Calculated properties

Compound, Case, Method, Remark, "Negative of the energy of occupied level 13 relative to vacuum, counted from the highest, degenerate levels grouped [eV]"
gaseous InFCl, name: chlorofluoroindium, G0W0@ωB97X-D3(BJ)//ωB97X-D3(BJ), not checked against measurements, 34.6